Calculated properties

According to r2SCAN, calcium substituting for germanium (CaGe) in zinc-blende GeSi (ordered supercell, defect charge -2, Ca displaced from the lattice site after relaxation) has a distance from Ca to Si (the 3 nearest Si among the neighbors of Ca and of its starting site) of 2.82 Å and a distance from Ca to Si (the 4th nearest Si among the neighbors of Ca and of its starting site) of 2.89 Å.